Computed values

elemental silicon-I, Co_i defect, charge 0, spin 1/2, about D3d symmetry, nucleus: Si with 4 Si at 2.36 to 2.37 Å, 3.52 Å from the atom with the most spin, mean of 2 alike by HSE06 (remark: not HSE06's ground state; the isotropic part lacks core polarization) → isotropic ²⁹Si hyperfine coupling a -8.79 MHz, axial ²⁹Si hyperfine coupling b (A∥ = a + 2b) -0.41 MHz
Nb at the Cu(111)/TaN(0001) coincidence interface with Ta-terminated WC-type TaN, most stable solute position, Γ = 1/0.66 atoms/nm², 4:3 interface supercell, twisted by 30°, TaN lattice strained -0.6% and -0.6% by r2SCAN (remark: an idealized interface, with no sites tried inside the TaN) → shortest Nb-Cu distance from the solute 2.49 Å, shortest Nb-Ta distance from the solute 2.59 Å, Bader charge of the Nb solute 0.85 e, Hirshfeld magnetic moment of the Nb solute 0.00 μB, Voronoi volume of the Nb solute 13.7 Å³
amorphous In-Ga oxide (In:Ga = 1:5), O atom (bonded to 3 Ga; 3.70 Å from the defect) at interstitial H (charge -1; as H on metal; nearest metals Ga at 1.5 Å, In at 2.2 Å, Ga at 2.7 Å, Ga at 3.1 Å and Ga at 3.2 Å) by r2SCAN (remark: not checked against measurements; a learned potential made the glass; usually not the lowest form at this charge; without the cell's charged background, about 0.2 eV higher per unit of positive charge; with the core hole its sign may differ) → initial-state O 1s binding-energy shift (relative to its element's mean in the defect-free film) -0.13 eV, initial-state O 1s binding-energy shift (relative to the same atom without the defect) -0.41 eV
fluorinated rutile SnO2(110), with 9.3 F per nm², reaction Sn* + 4 F* + 2 N2H4(g) → Sn vacancy + SnF4(N2H4)2(g) at a top Sn atom (originally bonded to 5 O and 1 F), 1.29 nm² cell by ωB97M-V//r²SCAN+rVV10 (remark: not checked against measurements; sensitive to the slab's thickness) → overall reaction energy per atom removed 3.33 eV
lanthanum-doped ZrO2 in the polar Pca2_1 phase, La on 6.25% of cation sites with compensating V_O on 1.56% of O sites, (001) epitaxial film, biaxial strain of -3%, alloy modelled by one Zr30La2O63 SQS, spatially uniform switching by oxygen transit through the metal planes, via Pbcm by PBEsol (remark: not checked against measurements) → switching barrier 96.4 meV per formula unit, energy of the reversed state relative to the start, with the dopants left in place 5.6 meV per formula unit, spontaneous polarization (half the charge switched along c) 62.9 μC/cm²
amorphous oxide with a metal composition of In:Ga:Zn = 4:2:3, In atom (with a share of the trapped electrons; neighbours O at 2.10, 2.13, 2.16 and 2.24 Å; nearest metal In at 2.83 Å; 2.65 Å from the defect) at interstitial H (charge -1; as a hydroxyl; nearest metals Zn at 2.4 Å, In at 2.7 Å, In at 2.8 Å, In at 2.8 Å and Ga at 3.4 Å) by r2SCAN (remark: such values missed their lab check, which had only other elements; a learned potential made the glass; it may ionize in a larger cell; metals trap two of the electrons, and in HSE06 such forms are almost never as stable as charge +1; includes a lasting rearrangement of the glass) → quadrupole coupling C_Q of ¹¹⁵In 360 MHz, field-gradient asymmetry η 0.07
BaTiO3 in the perovskite structure with 4 La and 4 Sc substituting for Ba and Ti, respectively, per 8 f.u., stress-free SQS, single configuration, sp. gr. Cc, pseudocubic c ≥ b ≥ a by r²SCAN+rVV10 (remark: not checked against measurements) → lattice constant a 4.011 Å, lattice constant b 4.011 Å, lattice constant c 4.038 Å, volume per formula unit 64.97 Å³, mean bond angle at the anions that join octahedra 163.3 degrees, largest deviation of a cell angle from 90° 0.3 degrees
m-hafnium(IV) oxide, N_O-In_Hf, ground-state structure at each charge state q by DD-r²SCAN (remark: the supercell may bias an open shell's anisotropy; not checked against measurements) → lowest principal value of the elastic dipole (positive if it expands the crystal) (charge +1, Fermi level at the valence band top) 2.8 eV, middle principal value of the elastic dipole (positive if it expands the crystal) (charge +1, Fermi level at the valence band top) 6.7 eV, highest principal value of the elastic dipole (positive if it expands the crystal) (charge +1, Fermi level at the valence band top) 12.4 eV
gallium mononitride (GaN) [P63mc], Se replacing N at an edge-type threading dislocation with an a-type Burgers vector, Burgers vector 1/3⟨11-20⟩, line along [0001], glide plane (1-100), core structure: 5/7 ring, one defect per 10.4 Å of line by HSE06 on r²SCAN geometries (remark: the same calculation in r2SCAN missed its lab check in Si) → binding energy to the dislocation (positive if they attract, Fermi level 1.6 eV above the valence band) 2.28 eV, binding energy to the dislocation (positive if they attract, Fermi level 2.8 eV above the valence band) 2.28 eV
interstitial hydrogen near the interface of an Al2O3 layer on In-terminated InP(001), 0.7 Å into the amorphous Al2O3 from interface 2, the lower cation-terminated (001) face of InP against Al2O3, bonded to 1 O at charge +1, bonded to 1 In at charge -1 by HSE06 (remark: one site in one model; a metastable level; the H stays a proton, with its electrons on the stack's own atoms; this method missed its lab check; includes rebonding) → mass-weighted displacement ΔQ between the charge states (0/-1) 19.5 amu^½ Å
metallic silver (Ag) [Fm-3m], under [211] uniaxial tensile stress by r2SCAN (remark: this method missed its lab check; in r2SCAN an instability sets in before the peak) → ideal tensile strength (first peak of the true stress) 6.74 GPa, ratio of the ideal strength to the Young's modulus 0.087
an extra O atom in amorphous TaB2, mean over cells by r²SCAN on a learned potential's geometries (remark: one hop may have a higher saddle; an unconverged hop may be higher; a learned potential made the glass) → mean hop length along the easiest endless path 0.90 Å
Na interstitial in a-Ru46W28N26, relaxation started from the biggest holes in the network, averaged over sites by r2SCAN (remark: not checked against measurements; a learned potential made the glass; the glass settled further at some sites) → solution energy (against bulk Na) 0.46 eV
titanium diboride (TiB2) [P6/mmm], gallium impurity atoms dissolved, Δμi ≤ 0 and vacancy E_f ≥ 0 as the only bounds on the rich limits, no limits from other compounds by r2SCAN (remark: this method missed its lab check; may not be converged with the cell's size; this route is in doubt) → equilibrium activation energy of diffusion by Ti vacancies, from its most stable site (Ti-rich) 13.32 eV, equilibrium activation energy of diffusion by Ti vacancies, from its most stable site (B-rich) 6.80 eV
substitutional Zr at the Ti site 4.2 Å below the Al-terminated γ-TiAl(110) surface, (hkl) based on the 4-atom cell by rev-vdW-DF2 (remark: this method missed its lab check on pure metals) → substitution energy (Zr taken from solid Zr, Ti returned to solid Ti) 0.09 eV
disilicon dinitride oxide (Si2N2O) [Cmc21], N_O-C_N, charge +1, spin 1/2, about C1 symmetry, nucleus: Si with 3 N at 1.65 to 1.71 Å and 1 C at 1.83 Å, 1.71 Å from the atom with the most spin by r²SCAN on HSE06 geometries (remark: the isotropic part lacks core polarization) → isotropic ²⁹Si hyperfine coupling a 11.6 MHz, axial ²⁹Si hyperfine coupling b (A∥ = a + 2b) -6.98 MHz
clean Pt(111), Cl atom (in Cl3Ti; bonded to Ti, and to Pt of the surface; one of 2 alike) of the adsorbed product of the step TiCl4 → TiCl3* + Cl*, areal coverage of 0.94 per square nanometer by r²SCAN ΔSCF on r²SCAN+rVV10 geometries (remark: its lab check passed, but had no case like this; the program warned about the relaxation's electronic state; the product may have lower forms) → core-level Cl 2p3/2 binding energy (from the Fermi level, calibrated to one measured line) 198.16 eV
wurtzite zinc monoxide [P63mc], Ag_Zn defect, ground-state structure at each charge state q by DD-r²SCAN (remark: not checked against measurements) → relaxation volume (charge 0) 6.9 Å³, slope of the formation energy with tensile biaxial strain in the (001) plane (charge 0) -111 meV/%, slope of the formation energy with tensile strain under uniaxial stress along [100] (charge 0) -30 meV/%
transition state for conversion of Ti(NH2)2I2 and NH3 into Ti(NH2)3I and HI by homogeneous vapor-phase protonolysis, reaction path with spin multiplicity 1 by ωB97X-D3(BJ) → Ti-I distance (breaking bond) 4.31 Å, Ti-I Mayer bond order (breaking bond) 0.04, H-N distance (breaking bond) 1.61 Å, H-N Mayer bond order (breaking bond) 0.18, Ti-N distance (forming bond) 1.93 Å, Ti-N Mayer bond order (forming bond) 0.94
amorphous In-Ga-Zn oxide (In:Ga:Zn = 1:2:1), Zn atom (bonded to 4 O; 2.57 Å from the defect) at interstitial H (charge +1; as a hydroxyl; nearest metals Ga at 2.5 Å, Zn at 2.5 Å, Zn at 2.6 Å, In at 2.8 Å and Ga at 3.0 Å) by r2SCAN (remark: not checked against measurements; a learned potential made the glass; without the cell's charged background, about 0.2 eV higher per unit of positive charge; with the core hole its sign may differ) → initial-state Zn 1s binding-energy shift (relative to its element's mean in the defect-free film) 0.46 eV, initial-state Zn 1s binding-energy shift (relative to the same atom without the defect) 0.12 eV
unsupported 6-cation-layer (100) slab cleaved from ferroelectric o-HfO2 (Pca21), c-polar, 1×2 surface cell (51 Å²), clean faces, 2 In_Hf + 1 V_O, in the middle of the film by one-shot HSE06 on r²SCAN+rVV10 orbitals and geometries (remark: not checked against measurements; the doped film is only metastable; includes a rearrangement of a face) → solution energy (taking up bixbyite In2O3 and giving off monoclinic HfO2) 0.842 eV per In
amorphous In-Ga-Zn oxide (In:Ga:Zn = 1:3:6), Zn atom (neighbours O at 1.83, 1.89 and 1.99 Å; nearest metal Zn at 2.82 Å; 2.47 Å from the defect) at an O vacancy (charge +2; the missing O was bonded to 1 Ga and 3 Zn; nearest metals Zn at 2.0 Å, Zn at 2.5 Å, Zn at 2.8 Å, Zn at 2.8 Å and Ga at 3.0 Å) by HSE06 on r²SCAN geometries (remark: such values missed their lab check; a learned potential made the glass; includes a lasting rearrangement of the glass) → quadrupole coupling C_Q of ⁶⁷Zn 50.0 MHz, field-gradient asymmetry η 0.75
reaction Co(tmeda)Cl2* → CoCl2* + tmeda* on Co/Si-terminated CoSi(100) precovered with 10.2 H per nm², 1.56 nm² cell, tmeda: tetramethylethylenediamine by rev-vdW-DF2 (remark: this method missed its lab check on clean surfaces' barriers; the barrier may be too high, as the path starts above the reactants' lowest state; only an estimate, as no saddle converged) → activation barrier from the adsorbed reactant 0.83 eV, energy of the transition state relative to the gas-phase reactant -0.66 eV
a single Na adatom on bare AlN(10-10) by r²SCAN+rVV10 (remark: this method missed its lab check on metal adatoms) → adsorption energy from the free atom (negative if bound) -1.475 eV